According to PBEsol, TlCuAgInCl₆ (R3) (remark: doubtful: the cell and its end members may not have kept one structure) has an E_mix (ref. TlCu₂InCl₆ and TlAg₂InCl₆, both R3̄) of 6.315 meV atom⁻¹.